Calculated properties

DFT (PBE) gives PtPd<sub>6</sub>Rh in Fm-3m a magnetic moment per atom of 0.0 μ_B/atom.